First-principles data

1. α-Al2O3 in R-3c, In on Al's site, charge -1, spin 1/2, about C3 symmetry, nucleus: Al with 6 O at 1.82 to 1.99 Å, 3.74 Å from the atom with the most spin, mean of 3 alike: DFT-HSE06 (remark: this charge is never the stable one; the isotropic part lacks core polarization) isotropic component of the aluminum-27 hyperfine interaction 5.76 MHz, b(²⁷Al) = (A∥ − A_iso)/2 0.22 MHz